Simulation summary

## Si0.5Ge0.5(100)-(2×1), with one F on each dimer atom, etch step (*Ge)(*Si)GeF2 + F2(g) → (*Si)GeF3 + *GeF (F2 breaking the Ge-Ge back bond; once the site has reacted with 1 F2), at the Ge that starts bonded to F at 1.72, F at 1.78, Si at 2.40 and Ge at 2.43 Å, whose 2.43 Å bond breaks, 1.22 nm² cell
HSE06-D3(BJ)//r2SCAN+rVV10 results
remark: its k-points omit Γ, so the gap may be too wide; one random arrangement of the alloy
calculated energy gap Eg of the thin slab with its surface states prior to the reaction: 1.91 eV
position of the slab's highest filled level prior to reaction, with the vacuum level set to zero: -7.39 eV
lowest unoccupied level of the slab relative to the vacuum level before reaction: -5.48 eV
calculated thin-slab E_gap incl. surface states after reaction and desorption of any volatile product: 2.07 eV
vacuum-aligned highest occupied level of the product slab, free of gaseous products: -7.64 eV
bottom of the slab's unoccupied states relative to vacuum at the end of the step, with any evolved gas removed: -5.57 eV

## wurtzite gallium(III) nitride, Cd_Ga–Cd_Ga complex, in its lowest form at each charge
HSE06 hybrid DFT results
remark: the spin is unsure; not checked against measurements
CTL (+1/0) referenced to the valence band edge, cell volume changed hydrostatically by -1.5%: 0.088 eV
CTL (+1/0) referenced to the valence band edge, cell volume changed hydrostatically by +1.5%: 0.109 eV
(+1/0) charge transition level above the VBM at -2% biaxial strain in the (001) plane: 0.067 eV
(+1/0) charge transition level above the VBM at +2% biaxial strain in the (001) plane: 0.038 eV
ε(+1/0) − E_VBM for the lowest-energy orientation under [100] uniaxial stress at -1% strain: 0.083 eV
ε(+1/0) − E_VBM for the lowest-energy orientation under [100] uniaxial stress at +1% strain: 0.095 eV

## GaInAs₂, primary As recoil, CuAu-ordered zinc blende structure, bonded to 2 Ga and 2 In, 144-atom cell at 0 K, kicked along [-1 0.25 0.08], 41° from pointing at a bonded neighbour, on a line that passes 1.6 Å from the Ga atom 1.9 Å ahead, one trajectory after a recoil of 17.2 eV
r2SCAN molecular dynamics results
PKA kinetic energy at t = 677.07 fs: 0.04 eV

## monoclinic zirconium dioxide, F_O–C_O complex, charge 0, spin 1/2, on the O site with 4 Zr at a mean 2.21 Å and the O site with 3 Zr at a mean 2.09 Å, about C1 symmetry, nucleus: Zr with 5 O at 2.09 to 2.17 Å, 1 F at 2.22 Å and 1 C at 2.24 Å, 2.24 Å from the atom with the most spin
r2SCAN on HSE06 geometries results
remark: this charge is never the stable one; the isotropic part lacks core polarization; in a test radical the isotropic part was over 25% off the all-electron value
⁹¹Zr anisotropic hyperfine coupling constant b (A∥ = a + 2b): -12.1 MHz

## Ge–Ge bond cleavage in Ge(GeH₃)₂(OH)-GeH₃ (Ge cluster model) by H2O, assisted by NH₃, in aqueous solution, 3 further explicit waters, etchant at 1 mol/L, associative path
LC-ωPBE-D3(BJ)/SMD//B3LYP-D4 results
remark: this method missed its lab check; ωB97M-V's barriers for Ge and SiGe are far above those from measured etch rates
Gibbs free energy barrier at 25 °C (largest rise from the reactants or any preceding minimum): 119.8 kJ/mol
log10 of the Eyring rate constant per bond (s⁻¹) at 25 °C and 1 M etchant: -8.2

## the aqueous cleavage of the Ga-As bond of Ga(OH)2(H2O)-AsH2 (a cluster model of GaAs) by HBr, 3 further explicit waters, etchant at 1 mol/L, its parts already together, a path on which the metal first binds the new group
DLPNO-CCSD(T)/CBS//B3LYP-D4 plus ωB97M-V/SMD solvation results
remark: this method missed its lab check; includes the metal's uptake of water; the metal may hold too few waters
Gibbs free energy of the second intermediate (bond intact, new non-water ligand on the metal) relative to the separated reactants at 25 °C: -5.1 kJ/mol

## a-In-Zn-O (cation ratio In:Zn = 1:5), Zn atom (with a share of the trapped electrons; neighbours O at 1.93, 2.05 and 2.25 Å; nearest metal Zn at 2.44 Å; 1.53 Å from the defect) at an O vacancy (charge 0; the missing O was bonded to 1 In and 3 Zn; nearest metals Zn at 1.5 Å, Zn at 2.0 Å, Zn at 2.4 Å, In at 2.5 Å and Zn at 3.1 Å)
r2SCAN meta-GGA results
remark: a learned potential made the glass
change in s-orbital occupation in the atomic sphere relative to the same atom in the defect-free structure: 0.09

## adsorbate-free W (110) facet, C atom (bonded to H and 2 C; one of 2 alike) of intact adsorbed MgCp2, coverage 0.88 per nm²
r2SCAN ΔSCF on r2SCAN+rVV10 geometries results
remark: its lab check passed, but had no case like this; partly dissociated, with a bond stretched by over 18%
C 1s BE (vs. EF, one-point calibration to experiment): 284.31 eV

## heavily doped BP (F-43m) with 1.56% substitution of B by Ge ([Ge] = 6.7×10²⁰ cm⁻³), periodic array of neutral dopants, at the undoped r2SCAN lattice, no spin-orbit coupling
HSE06 on r2SCAN geometries results
remark: not checked against measurements
EF − EC (undoped host with the same number of electrons in jellium): 0.201 eV

## m-hafnia, Sr_Hf–S_O complex, charge +1, spin 1/2, on the O site with 3 Hf at a mean 2.08 Å, about C1 symmetry, nucleus: O with 1 S at 1.66 Å, 2 Hf at 2.19 to 2.25 Å and 1 Sr at 2.46 Å, 1.66 Å from the atom with the most spin
PBEsol on HSE06 geometries results
remark: this charge is never the stable one
Fermi contact hyperfine coupling a_iso of ¹⁷O: -19.7 MHz
¹⁷O dipolar hyperfine coupling T (A∥ = a_iso + 2T): -22.4 MHz
CQ(¹⁷O): -7.16 MHz
site spin magnetisation (Voronoi-cell integration): 0.136 electrons

## the reaction cyclo[C(CH2CH3)CH2CH2CH2CH]* → cyclo[C(CH2CH3)CH2CH2CHCH]* + H* on Rh(100)
RPBE//rev-vdW-DF2 results
remark: not checked against measurements
surface reaction energy ΔE, each adsorbate in its own cell: -0.28 eV

## atomic C adsorbed on Mo(110) precovered with 6.2 Br per nm², 1.12 nm² cell
r2SCAN+rVV10//rev-vdW-DF2 results
remark: the same calculation in rev-vdW-DF2 missed its lab check on clean surfaces
formation energy ΔEf with respect to gaseous CH₄ and H₂: 1.02 eV
shift in adsorption energy vs. the clean surface (positive if weaker): 0.08 eV

## C54 TiSi₂ with Mg substituted on Si sites at the (113) twin boundary, one solute atom per 0.72 nm², with a the shortest axis and c the longest
DFT (PBEsol) results
remark: not checked against measurements
E_seg,min (from a substitutional site in bulk TiSi₂, negative if bound): -1.57 eV

## (0001) face of alpha-quartz SiO₂ bearing 9.7 fluorine atoms per square nanometer, etch step (*O)SiF3 + ClF3(g) → *OClF2 + SiF4(g) (ClF3 breaking the last Si-O back bond; once the site has reacted with 1 HF), 1.44 nm² cell
r2SCAN+rVV10 results
newly formed O–Cl bond distance in the product state: 1.82 Å

## Re_Zr in a-Ni₅₀Zr₅₀, mean over sites
RPBE on r2SCAN geometries results
remark: the same calculation in r2SCAN missed its lab check; a learned potential made the glass; some hops differ from the host atom's; only 1 site gave a value; sites were chosen for an easy hop of the host's atom
vacancy-hop activation energy relative to Zr self-diffusion (migration barrier difference minus binding energy): 0.99 eV

## gaseous WO2(OtBu)2, name: bis(tert-butoxo)dioxotungsten
ωB97M-V//ωB97X-D3(BJ) results
cation relaxation energy (E_relaxed − E_neutral geometry): -0.69 eV

## In-Ga-Zn oxide (amorphous, 3:1:1 metal atomic ratio), In atom (bonded to 5 O; 2.69 Å from the defect) at an O vacancy holding two H (charge +2; as one H on metal and a hydroxyl; the missing O was bonded to 2 In and 1 Ga; nearest metals Ga at 1.7 Å, In at 2.3 Å, In at 2.9 Å, In at 3.3 Å and Zn at 3.4 Å)
HSE06 on r2SCAN geometries results
remark: such values missed their lab check, which had only other elements; a learned potential made the glass; includes a lasting rearrangement of the glass
¹¹⁵In NMR quadrupolar coupling parameter C_Q: -119 MHz

## cubic scandia in Ia3̄, Zr_Sc–N_O complex, charge -2, C1 symmetry, atom: the defect's N, with 3 Sc and 1 Zr as neighbours
r2SCAN meta-GGA results
Einstein frequency along the stiffest axis (all other atoms fixed): 630 cm⁻¹
Einstein wavenumber along the intermediate principal axis (all other atoms fixed): 570 cm⁻¹
lowest principal Einstein frequency of the atom with the rest of the lattice held fixed: 479 cm⁻¹

## alpha-Al2O3 in R-3c, F on O's site next to N on O's site, charge -1, spin 1/2, about C1 symmetry, nucleus: F with 3 Al at 1.75 to 2.10 Å, part of the defect, 2.41 Å from the atom with the most spin
PBEsol on HSE06 geometries results
remark: this charge is never the stable one; in a test radical the isotropic part was over 25% off the all-electron value
¹⁹F isotropic hfc constant: 1563 MHz
¹⁹F dipolar hyperfine coupling T (A∥ = A_iso + 2T): 71.0 MHz

## ZnInGaO₄ (indium gallium zinc oxide) in R3m, Gd_Ga defect, ordered model, neutral, 1e20 defects/cm³
PBEsol (partly with r2SCAN force constants) + T-matrix and Boltzmann transport results
remark: the same calculation in r2SCAN missed its lab check; the real, disordered material conducts heat much less well
avg. phonon-defect scattering rate (ΔM only, f = 0.5 THz): 0.010 ns⁻¹
avg. phonon-defect scattering rate (ΔM only, f = 1 THz): 0.19 ns⁻¹
avg. phonon-defect scattering rate (ΔM only, f = 1.5 THz): 1.2 ns⁻¹
avg. phonon-defect scattering rate (ΔM only, f = 2 THz): 4.0 ns⁻¹
avg. phonon-defect scattering rate (ΔM only, f = 3 THz): 12 ns⁻¹
avg. phonon-defect scattering rate (ΔM only, f = 4 THz): 38 ns⁻¹

## polar orthorhombic (Pca21) HfO2 with Lu on 6.25% of the cation sites and compensating vacancies on 1.56% of the O sites, (001) film at +2% biaxial strain, one quasi-random Hf30Lu2O63 cell
r2SCAN+rVV10 results
remark: not checked against measurements
cell length a: 5.343 Å
cell parameter b: 5.130 Å
lattice constant c: 5.009 Å

## amorphous In-Zn oxide (In:Zn = 2:1), O atom (neighbours Zn at 1.92 Å (which has 4 O), In at 2.04 Å (5 O), In at 2.13 Å (6 O); 3.05 Å from the defect) at an O vacancy holding one H (charge -1; as H on metal; the missing O was bonded to 3 In and 1 Zn; nearest metals In at 1.8 Å, In at 2.3 Å, Zn at 2.7 Å, In at 3.7 Å and In at 3.8 Å)
r2SCAN ΔSCF results
remark: not checked against measurements; a learned potential made the glass; it may ionize in a larger cell; metals trap two of the electrons, and in HSE06 such forms are almost never as stable as charge +1; without the cell's charged background, about 0.2 eV higher per unit of positive charge
O 1s XPS binding energy shift vs. the mean over O atoms in the defect-free film: -1.03 eV

## HfZrO₄ (HZO) in Pc, Ag_Hf defect, polar orthorhombic phase, Hf and Zr in alternate (001) planes, charge 0, spin 1/2, about C1 symmetry, nucleus: Hf with 7 O at 2.09 to 2.25 Å, 3.79 Å from the atom with the most spin
r2SCAN on HSE06 geometries results
site spin magnetisation (Voronoi-cell integration): 0.001 electrons

## Au(111) (clean surface), ordered monolayer of the phosphonic acid C6H7O3P (R-PO(OH)2 → RPO3* + H2, R = phenyl), 3.92 molecules per nm², 2 per cell
BEEF-vdW on rev-vdW-DF2 geometries results
remark: this kind of calculation missed its lab check; such changes were mostly too negative; without the herringbone reconstruction
work function change upon coating: 0.10 eV

## Si–Si bond scission by OH⁻ in water for the silicon model cluster Si(SiH₃)F₂–SiH₃, 1 further explicit water, etchant at 1 mol/L, associative path
ωB97M-V/C-PCM//B3LYP-D4 results
remark: this method missed its lab check; with so few waters the separated reactants lie too high, so the etchant seems too reactive
free energy of the pre-reaction complex with respect to the isolated reactants at 25 °C: 32.6 kJ/mol
G(adduct intermediate) − G(separated reactants) at 25 °C: -101.9 kJ/mol
TS2 free energy referenced to the infinitely separated reactants (Si–Si bond rupture and H transfer, 25 °C): -69.3 kJ/mol
G(product complex) − G(separated reactants) at 25 °C: -214.4 kJ/mol

## VAl₃ (vanadium trialuminide) in I4/mmm, D022 structure, in tension along [110], other stresses relaxed
r2SCAN meta-GGA results
stored elastic energy at 15% elongation: 204.0 meV per atom
stored elastic energy at 17.5% elongation: 258.3 meV per atom
stored elastic energy at 20% elongation: 313.0 meV per atom
stored elastic energy at 22.5% elongation: 365.0 meV per atom

## a-In-Zn-O (cation ratio In:Zn = 1:2), O atom (neighbours Zn at 1.96 Å (which has 4 O), In at 2.15 Å (5 O), In at 2.15 Å (4 O), Zn at 2.21 Å (5 O); 2.2 Å from the defect) at an O vacancy (charge +2; the missing O was bonded to 1 In and 3 Zn; nearest metals Zn at 2.0 Å, Zn at 2.1 Å, Zn at 2.5 Å, In at 2.8 Å and In at 2.9 Å), 1 eV broadening, energy scale calibrated to ZnO's measured peak
LAK with a full core hole on r2SCAN geometries results
remark: not checked against measurements; a learned potential made the glass; includes a lasting rearrangement of the glass
cross section at the 1st of 4 maxima in the O K-edge NEXAFS spectrum: 0.79 Mb
O K-edge absorption cross section at the 2nd of 4 peaks: 0.73 Mb
O K-edge absorption cross section at the 3rd of 4 peaks: 0.87 Mb
maximum cross-section of the 4th of 4 peaks in the O K-edge absorption spectrum: 0.41 Mb

## rutile TiO2 in P42/mnm, vacancy of Ti, net spin 1 μB at charge -1 and 0 μB at charge -2, in a metastable form at charge -2
HSE06 hybrid DFT results
remark: one charge is never the lowest (negative U); depends on the cell's size; the host also self-traps holes; such barriers missed their lab check, and real ones can be far lower
Marcus-theory energy barrier to hole capture, initial charge -2: 0.00 eV

## CH₃C(CH₂)NH₂(ads) on CoSi₂(110) with Co/Si termination
rev-vdW-DF2 results
shortest C–Si bond length between adsorbate and surface: 1.95 Å
shortest N–Co bond length between adsorbate and surface: 2.08 Å
longest carbon-carbon bond length in the adsorbate: 1.53 Å
d(C–N) in the adsorbate: 1.51 Å

## the reaction Ru(MeCp)2* → Ru(MeCp)* + (MeCp)* on Ru(0001) precovered with 7.5 CO per nm², 1.59 nm² cell
rev-vdW-DF2 results
TS Ru···C distance (bond cleavage): 2.15 Å
ν_imag of the transition state (magnitude, slab frozen): 84 cm⁻¹
q_Bader(ads) at the TS: 0.44 e
ΔZPE‡ (forward): -0.02 eV

## a parallel bilayer of CdI2-type ZnBr2 on ZrSe2 in AbC AbC stacking, sites lettered from the bottom, anions in capitals, strained to a common lattice
DFT-LDA results
remark: not checked against measurements
calculated bandgap: 0.15 eV

## VN (vanadium mononitride) in P6̄m2, Cl at a vacancy trap on the V sublattice, Cl next to 6 N and 3 V, including the vacancy's formation, Cl taken from HCl with release of H2, removed V referred to the pure element
PBEsol on rescaled r2SCAN geometries results
remark: not checked against measurements
solution energy E_sol excluding zero-point energy: 9.96 eV
ΔE_sol (with r2SCAN ZPE correction): 9.96 eV